Simulation summary

Task: estimate the r2SCAN+rVV10 result for GaInLi2Te4 (space group I-4).
Answer: volume 31.1 Å³/atom

Task: estimate the r2SCAN+rVV10 result for Sr3SiO5 (space group P4/ncc).
Answer: energy of formation -3.29 eV/atom

Q: What does PBEsol give for SnIn2Rh2 (space group P3m1)?
A: The energy of formation is -0.41 eV/atom.

Q: What does r2SCAN give for B3 BeS?
A: The net moment is 0.00 μB/atom.

Q: What does DD-r2SCANH with spin-orbit coupling give for Sr2CaAl2N4 (space group C2/c)?
A: The calculated band gap is 3.89 eV.

Task: estimate the r2SCAN result for Zr2MgN (space group R-3m).
Answer: bulk modulus 97 GPa

Task: estimate the r2SCAN+rVV10 result for the SnRu4Ti2Si(110) surface (space group I41/amd).
Answer: surface energy 2.69 J/m2

Q: What does r2SCAN give for Ti2Ir2Au2Al (space group I4/mmm)?
A: The energy of formation is -0.77 eV/atom.

Task: estimate the r2SCAN+rVV10 result for the MgLaTlTeO6(211) surface (space group P4/nmm).
Answer: surface energy 1.18 J/m2

Q: What does r2SCAN+U+rVV10 give for MoTaHfO6 (space group P-31c)?
A: The density is 8.56 g/cm³.

Q: What does r2SCAN give for Hf9N8Te8 (space group Pmm2)?
A: The volume is 22.6 Å³/atom.

Q: What does r2SCAN give for InBaI3 (space group Pnma)?
A: The volume is 44.7 Å³/atom.

Task: estimate the r2SCAN result for the YTbSb2(110) surface (space group P4/mmm).
Answer: work function 4.09 eV

Q: What does PBEsol give for TaSc4Ge3 (space group I4/mcm)?
A: The net moment is 0.00 μB/atom.

Task: estimate the r2SCAN result for WP2O7 (space group I-42d).
Answer: shear modulus 50 GPa and Young's modulus 130 GPa

Task: estimate the r2SCAN+rVV10 result for the Ga2CuLi4SbS8(211) surface (space group P-42m).
Answer: surface energy 0.69 J/m2